formula	symmetry	system	theory	result
Y$_2$LaB$_6$	#166	-	hybrid DFT (HSE06)	density of states within about 0.2 eV of the Fermi energy 0.312 states/eV per atom
Ti5FeZn4	P4/mmm	on the lattice of Zr5FeZn4	DFT (PBEsol)	density of states within about 0.2 eV of the Fermi energy 0.781 states/eV per atom; spin polarization around the Fermi energy 3.96 %; largest on-site spin moment 1.591 μB; magnetocrystalline anisotropy per atom (positive favours an easy axis over an easy plane) 0.001 meV per atom; volumetric magnetocrystalline anisotropy K$_{mc}$ (positive for easy axis, negative for easy plane) 0.011 MJ/m³; M$_{orb}$ for the most magnetic atomic species 0.036 μB
SnCu$_6$	#166	(10$\bar{1}$0) plane strained biaxially by +0.75%	SOGGA	density of states within about 0.2 eV of the Fermi energy 0.294 states/eV per atom; elastic strain energy 0.613 meV per atom; mean in-plane stress (negative in compression) 0.914 GPa
Mo$_2$W$_3$Nb$_4$	#164	-	MS1	density of states within about 0.2 eV of the Fermi energy 0.536 states/eV per atom
Cr$_2$Ti$_2$HfN$_5$	#160	-	optB86b-vdW	density of states within about 0.2 eV of the Fermi energy 0.367 states/eV per atom; spin polarization around the Fermi energy -0.51 %; largest on-site spin moment 2.561 μB
cubic perovskite TiLaO$_3$	-	pressure: 4 GPa	DFT (r2SCAN)	density of states within about 0.2 eV of the Fermi energy 0.401 states/eV per atom
Hf2Ni3Cu3	R32	on the lattice of Ti2Ni3Cu3	AM05	density of states within about 0.2 eV of the Fermi energy 0.417 states/eV per atom
Pb$_2$RuLiO$_6$	#146	-	DFT (PBEsol)	density of states within about 0.2 eV of the Fermi energy 0.397 states/eV per atom; spin polarization around the Fermi energy 16.78 %